First-principles data

We ran r²SCAN+D4 on As1 I1 Te1 [C2/m] and found that its ν_NQR(⁷⁵As) is 44.0 MHz.

When Ac1 As1 Te1 [P2₁/m] is calculated with r²SCAN+D4, the ν_NQR(⁷⁵As) is 132.4 MHz.

We ran r²SCAN+D4 on Ac1 As1 S1 [P2₁/m] and found that its ν_NQR(⁷⁵As) is 124.4 MHz.